Relaxed structures from a DFT study of Zn on Ge's site in GeO2 (P42/mnm)

They can include metastable forms, forms that only their symmetry keeps from distorting, and reference structures, such as a clean host or a free molecule. Many lattices were held, and may come from another functional. Learned potentials proposed many of the starting structures, and made any amorphous part.

A supercell with the defect (47 Ge, 96 O and 1 Zn atoms, charge -1, net moment 1 μB), relaxed in HSE06:
144
Lattice="0 8.8233 8.6103 8.8233 0 -8.6103 0 8.8233 -8.6103" pbc="T T T"
O 7.462 7.462 -14.349
O 7.97 5.266 -12.917
O 5.266 7.97 -12.917
O 7.97 9.677 -12.908
Ge 6.619 11.028 -12.915
Ge 8.821 4.415 -11.481
O 7.47 7.471 -11.48
Ge 4.415 8.821 -11.48
O 5.769 10.17 -11.482
O 7.476 11.877 -11.482
O 3.578 9.68 -10.052
O 5.271 12.376 -10.057
O 7.967 14.069 -10.052
O 7.965 5.27 -10.044
Ge 6.617 6.617 -10.047
O 5.27 7.965 -10.044
O 7.97 9.677 -10.044
Ge 6.614 11.033 -10.046
O 7.472 3.059 -8.61
Ge 4.412 4.412 -8.61
O 5.763 5.763 -8.61
O 3.059 7.472 -8.61
O 7.472 7.472 -8.61
Ge 4.407 8.823 -8.61
O 5.768 10.173 -8.61
O 7.474 11.879 -8.61
Ge 6.627 2.196 -7.172
O 5.266 3.557 -7.176
O 3.557 5.266 -7.176
O 7.965 5.27 -7.176
Ge 2.196 6.627 -7.172
Ge 6.617 6.617 -7.174
O 5.27 7.965 -7.176
O 3.578 9.68 -7.169
O 7.97 9.677 -7.176
Ge 2.215 11.039 -7.19
Ge 6.614 11.032 -7.175
O 5.271 12.375 -7.163
O 7.967 14.069 -7.169
Ge 6.607 15.431 -7.189
O 7.945 0.877 -7.101
O 0.877 7.946 -7.101
O 5.747 1.362 -5.732
O 3.059 3.059 -5.737
O 7.461 3.076 -5.732
Ge 4.412 4.412 -5.74
Ge 8.821 4.415 -5.74
O 1.362 5.747 -5.732
O 5.764 5.764 -5.737
O 3.076 7.462 -5.732
O 7.47 7.471 -5.74
Ge 0 8.824 -5.744
Ge 4.415 8.821 -5.74
O 1.361 10.185 -5.739
O 5.769 10.17 -5.738
O 3.064 11.887 -5.742
O 7.476 11.877 -5.738
Ge 4.412 13.235 -5.741
O 5.76 14.583 -5.742
O 3.558 0.853 -4.304
Ge 2.204 2.205 -4.297
O 0.853 3.558 -4.304
O 5.265 3.558 -4.305
O 3.558 5.265 -4.305
O 7.97 5.266 -4.304
Ge 2.204 6.619 -4.305
Ge 6.619 6.619 -4.297
O 0.853 7.97 -4.298
O 5.265 7.97 -4.304
O 3.558 9.677 -4.306
O 7.97 9.677 -4.312
Ge 2.204 11.028 -4.313
Ge 6.619 11.028 -4.306
O 0.853 12.381 -4.306
O 5.265 12.381 -4.305
O 3.558 14.088 -4.305
Ge 6.619 15.442 -4.313
O 3.064 3.064 -2.868
Ge 4.412 4.412 -2.87
O 1.347 5.769 -2.872
O 5.76 5.76 -2.868
O 3.054 7.476 -2.872
O 7.462 7.462 -2.872
Ge 0 8.823 -2.869
Ge 4.408 8.825 -2.87
O 1.353 10.176 -2.87
O 5.748 10.185 -2.878
O 3.059 11.883 -2.874
O 7.461 11.899 -2.878
Ge 0.002 13.231 -2.87
Ge 4.412 13.235 -2.87
O 1.363 14.57 -2.878
O 5.764 14.588 -2.874
O 3.076 16.284 -2.878
O 7.946 9.701 -1.509
O 0.878 16.768 -1.51
Ge 2.216 2.216 -1.421
O 0.856 3.578 -1.441
O 3.552 5.271 -1.447
Ge 2.209 6.614 -1.436
Ge 6.608 6.608 -1.421
O 0.854 7.97 -1.434
O 5.246 7.967 -1.442
O 3.554 9.682 -1.434
Ge 2.206 11.03 -1.436
Ge 6.627 11.02 -1.438
O 0.859 12.377 -1.434
O 5.266 12.38 -1.435
O 3.557 14.09 -1.435
Ge 2.197 15.45 -1.438
Zn 0 0 0
O 1.429 1.429 0
O 3.103 3.104 0
Ge 0 4.407 0
Ge 4.412 4.412 0
O 5.72 5.72 0
O 1.35 5.768 0
O 7.394 7.394 0
O 3.056 7.474 0
Ge 0 8.823 0
Ge 4.416 8.824 0
O 1.352 10.175 0
O 5.764 10.175 0
O 3.06 11.883 0
Ge 0 13.239 0
O 1.351 14.588 0
O 0.856 3.578 1.441
O 3.552 5.271 1.447
Ge 2.209 6.614 1.436
O 0.854 7.97 1.434
O 5.246 7.967 1.441
O 3.554 9.682 1.434
Ge 2.206 11.03 1.436
O 0.859 12.377 1.434
O 1.347 5.769 2.872
O 3.054 7.476 2.872
Ge 0 8.823 2.869
Ge 4.408 8.826 2.871
O 1.353 10.176 2.87
Ge 0.002 13.231 2.87
Ge 2.205 6.619 4.305
O 0.853 7.97 4.298
Ge 0.001 8.823 5.744
O 1.361 10.185 5.739
